Calculated properties

Formula & Case & Theory & Remark & Result \\
\hline
wurtzite ZnO & F substituting for O (F$_{\mathrm{O}}$), N$_{defect}$ = 1e20 cm^-3, charge state +1, free-carrier scattering omitted & r2SCAN + T-matrix and Boltzmann transport & this method missed its lab check on dopants that give free carriers; the defect's scattering is probably a little low; the longest shear waves are probably too slow & mean defect-induced phonon scattering rate at 0.5 THz 0.0070 ns⁻¹; mean defect-induced phonon scattering rate at 1 THz 0.11 ns⁻¹ \\
gas-phase reaction MoCl3(NMe2)2 → MoCl3(NMe2) + NMe2 & - & a collision-limit estimate on ωB97M-V//PBE0-D3(BJ) & not checked against measurements; unsure, as CCSD(T) disagrees & maximum possible log10 k∞ at 200 °C, k∞ in s⁻¹ 0.4; maximum possible log10 k∞ at 300 °C, k∞ in s⁻¹ 3.7; maximum possible log10 k∞ at 400 °C, k∞ in s⁻¹ 6.0 \\